Calculated properties

Within HSE06 hybrid DFT, chalcopyrite CuGaTe2 is found to have a calculated band gap of 1.39 eV. As measured, CuGaTe2 (I-42d) has a band gap of 1.18 eV (chalcopyrite).

wurtsalt ZnZrN2 was studied in HSE06+D3, where its volume equals 11.9 Å³ per atom.

Within r2SCAN meta-GGA, MgAu4 in I4/m is found to have a volume of 17.4 Å³ per atom.

Within VASP (PBE, rigid bands), the H/Si4/CH3 slab doped with 15.5×10¹² electrons/cm² is found to have a Stark shift of the gap of -46 meV, a gate voltage of 2.08 V and a capacitance-equivalent thickness of 1.77 nm.

Within HSE06 hybrid DFT, Na3IrF6 in P21/c is found to have a calculated band gap of 4.79 eV.

Within r2SCAN meta-GGA, PbZrO3 in Pbam is found to have a density of 8.00 g/cm³, an energy above competing phases of 34 meV/atom and a cohesive energy of 6.12 eV/atom. In the lab, it shows a density of 8.3 g/cm³.

Within r2SCAN meta-GGA, the LaMgSn(112) surface in Pnma, orthorhombic is found to have a work function of 3.42 eV.

Within GGA-PBE, Heusler YCu2In in Fm-3m, cubic is found to have a magnetic moment of 0.00 μB per atom.

Al2GeSe4 in P1, triclinic was studied in r2SCAN+rVV10, where its density equals 4.08 g/cm³, its energy above competing phases equals 90 meV/atom and its cohesive energy equals 3.88 eV/atom.

Within HSE06 hybrid DFT, 15R-ZnS in R3m, rhombohedral is found to have a magnetic moment of 0.00 μB per atom.

Within r2SCAN meta-GGA, Ge: germanium with 2 N and 1 Si added, in charge state +2, structure f9b26f is found to have an energy from the start of -1.22 eV.

the B2 OsAl(100) surface was studied in r2SCAN meta-GGA, where its surface energy equals 2.91 J/m².